* chalcopyrite BeSiAs₂: r2SCAN meta-GGA root mean square atomic displacement (Be, ∥ c, 298 K) 0.091 Å, r.m.s. amplitude of thermal vibration of Be transverse to the c-axis at T = 298 K 0.090 Å, root mean square atomic displacement (Si, ∥ c, 298 K) 0.076 Å, r.m.s. amplitude of thermal vibration of Si transverse to the c-axis at T = 298 K 0.076 Å, root mean square atomic displacement (As, ∥ c, 298 K) 0.075 Å, r.m.s. amplitude of thermal vibration of As transverse to the c-axis at T = 298 K 0.075 Å
* half-Heusler HfPdSn [F-43m], electrons in the conduction band: HSE06+SOC S (300 K, doping 1e+18 cm⁻³) -520 μV/K, S (300 K, doping 1e+19 cm⁻³) -324 μV/K, S (300 K, doping 1e+20 cm⁻³) -144 μV/K, S (300 K, doping 1e+21 cm⁻³) -38 μV/K
* brenkite (Ca₂(CO₃)F₂): r2SCAN meta-GGA lattice vibrational free energy at 50 K 81 meV atom⁻¹, lattice vibrational free energy at 100 K 79 meV atom⁻¹, lattice vibrational free energy at 200 K 69 meV atom⁻¹, lattice vibrational free energy at 298 K 52 meV atom⁻¹, lattice vibrational free energy at 600 K -36 meV atom⁻¹, lattice vibrational free energy at 1000 K -204 meV atom⁻¹
* H4 K2 Mg1 [I4/mmm]: r2SCAN meta-GGA mean vibrational wavenumber of the K sublattice 123 cm-1, mean vibrational wavenumber of the Mg sublattice 242 cm-1, mean vibrational wavenumber of the H sublattice 813 cm-1
* Co7 Mo6 [R-3m], at 300 K: r2SCAN meta-GGA median phonon MFP for thermal transport 28 nm, median v_g of heat-carrying phonons 2.5 km/s, median lifetime of heat-carrying phonons 11 ps
* alpha-beryllium chloride [Ibam], holes: HSE06+SOC S (900 K, doping 1e+18 cm⁻³) 824 μV/K, S (900 K, doping 1e+19 cm⁻³) 626 μV/K, S (900 K, doping 1e+20 cm⁻³) 428 μV/K, S (900 K, doping 1e+21 cm⁻³) 232 μV/K
* As4 Cd2 Si1 Sn1 [I-4]: r2SCAN+SOC (remark: The undoped crystal's own electrons and holes change the coefficient by 10 μV/K or more up to 10¹⁸ per cm³ at 600 K and up to 10¹⁹ at 900 K, and the second set's often at heavier doping and lower temperature too. Those values hang on the gap, and on giving electrons and holes the same relaxation time. r2SCAN usually makes a gap too narrow. HSE06 gives these bands a gap of 0.89 eV) equilibrium electron-hole pair density of the undoped crystal at 300 K 5.8e+13 cm⁻³, equilibrium electron-hole pair density of the undoped crystal at 600 K 3.9e+16 cm⁻³, equilibrium electron-hole pair density of the undoped crystal at 900 K 5e+17 cm⁻³
* As1 Ti1 Zr1 [I4/mmm]: r2SCAN meta-GGA dimensionless electron–phonon coupling (EPC) strength λ 0.21, partial λ of the lowest three phonon branches relative to λ_tot 21 %, superconducting transition temperature 0.00 K, T_c^aniso 0.00 K, γ (with electron-phonon mass enhancement) 3.7 mJ/(K² mol of formula units), N(E_F) for both spins 0.43 per eV per atom